Calculated properties

When an O atom (bonded to 3 In at 2.05 to 2.12 Å) in glassy InGaZnO4 (pristine, quenched model 1) is calculated with LAK on r2SCAN geometries (remark: such values missed their lab check; a learned potential made the glass), the quadrupole coupling C_Q of ¹⁷O is 4.55 MHz.